DFT results

The (001) surface of Na3HoCl6 in P21/c (10.1 Å film) was studied in PET-OMat-S (machine-learned potential), where its surface energy per unit area equals 0.13 J/m^2.

InGa4As2Sb3 in R3m was studied in SOGGA11, where its DOS within ~0.4 eV of EF equals 0.042 states/eV per atom.